{"compound": "otherwise Cl-saturated Si(001)(2×1)", "system": "reaction C2H4(g) → C2H4* (addition to dangling bonds; one C atom bonds to each site) at the two atoms of one dimer (bare Ge and bare Ge), 2.36 nm² cell", "method": "transition-state theory on rev-vdW-DF2//r²SCAN+rVV10", "remark": "r2SCAN+rVV10 missed its lab check on barriers", "log10 of the rate constant of crossing the barrier in s⁻¹ (from the adsorbed state, 1000 °C)": 11.4}
{"compound": "OH-terminated amorphous SiO2 (4.1 OH nm⁻²)", "system": "etch step (*O)Si(OH)3 + H2O(g) + H2O(g) → *OH + H2O(g) + Si(OH)4(g) (H2O breaking the last Si-O back bond, with a second H2O as the proton's relay; once the site has reacted with 2 H2O), at the Si that starts bonded to O at 1.61, O at 1.61, O at 1.63 and O at 1.65 Å, whose 1.63 Å bond breaks, 1.45 nm² cell", "method": "transition-state theory on rev-vdW-DF2//r²SCAN+rVV10", "remark": "r2SCAN+rVV10 missed its lab check on barriers; a higher saddle may lie on the way; one patch of a glass that a learned potential made; one site of one small amorphous model; the products lie above the transition state; the surface is metastable, as it has a lower form", "log10 of the rate constant of crossing the barrier in s⁻¹ (from the adsorbed state, 25 °C)": -14.2, "log10 of the rate constant of crossing the barrier in s⁻¹ (from the adsorbed state, 250 °C)": -3.8, "log10 of the rate constant of crossing the barrier in s⁻¹ (from the adsorbed state, 600 °C)": 1.7}
{"compound": "silicon (100)-(2×1) surface passivated with one OH and one H per dimer, OH groups in a line on one side of the dimer row", "system": "reaction O-H* + O-HfCl3* → (O)2HfCl2* + HCl (later ligand exchange; following O-H* + HfCl4 → O-HfCl3* + HCl; the grafted Hf is bonded to one O and one OH of the surface), 1.18 nm² cell", "method": "transition-state theory on r²SCAN+rVV10", "remark": "this method missed its lab check on barriers; the products lie above the transition state", "log10 of the rate constant of crossing the barrier in s⁻¹ (100 °C)": 5.4, "log10 of the rate constant of crossing the barrier in s⁻¹ (200 °C)": 6.8, "log10 of the rate constant of crossing the barrier in s⁻¹ (300 °C)": 7.8, "log10 of the rate constant of crossing the barrier in s⁻¹ (400 °C)": 8.5}
{"compound": "otherwise bare Si(001)-2×1 with one C atom in the nearest like top site that isn't bonded to the site", "system": "reaction SiH2Cl* → SiH2* + Cl* (decomposition of an adsorbed fragment; the group's Cl moves to a surface Si atom that is three or more bonds from its site, and its Si atom bonds to a surface Si atom that is two bonds from its site) at the two atoms of one dimer (Si-SiH2Cl and Si-Cl), 2.36 nm² cell", "method": "transition-state theory on HSE06-D3(BJ)//r²SCAN+rVV10", "remark": "r2SCAN+rVV10 missed its lab check on barriers; a state with two lone dangling bonds may have a lower, spin-polarized form", "log10 of the rate constant of crossing the barrier in s⁻¹ (400 °C)": 7.4, "log10 of the rate constant of crossing the barrier in s⁻¹ (600 °C)": 8.4, "log10 of the rate constant of crossing the barrier in s⁻¹ (800 °C)": 9.1, "log10 of the rate constant of crossing the barrier in s⁻¹ (1000 °C)": 9.5}